First-principles data

HSE06 hybrid DFT gives YSc4S6 in Cmcm a calculated E_gap of 0.00 eV. HSE06 hybrid DFT predicts that Li2Si2O5 in Pbcn has a calculated E_gap of 7.27 eV. HSE06 hybrid DFT gives Pm2Hf2O7 in Fd-3m (remark: 4f levels left out) a calculated E_gap of 5.37 eV. r2SCAN meta-GGA predicts that Ca2Pt4CuSb3 in P-4m2 has a calculated E_gap of 0.00 eV. HSE06 hybrid DFT gives BaPdO3 in C2/m a calculated E_gap of 3.21 eV. HSE06 hybrid DFT gives K3Re2OBr10 in I422 a calculated E_gap of 1.26 eV. r²SCAN+rVV10 predicts that CuTeCl6 in C2 has a calculated E_gap of 0.81 eV. HSE06 hybrid DFT predicts that CoVSe4 in Cm has a calculated E_gap of 0.00 eV. HSE06 hybrid DFT gives SrEuNbVO6 in P1 a calculated E_gap of 0.57 eV. r2SCAN meta-GGA gives Nb2Pt3S8 in Pbam a calculated E_gap of 0.61 eV. r²SCAN+rVV10 gives Sr2Ac2S5 in Cmce a calculated E_gap of 2.61 eV. r2SCAN meta-GGA predicts that YZrCo4 in F-43m has a calculated E_gap of 0.00 eV.